DFT results

Al6Ni5O14 (No. 2) by HSE → calculated minimum vertical gap between the valence and conduction bands 4.75 eV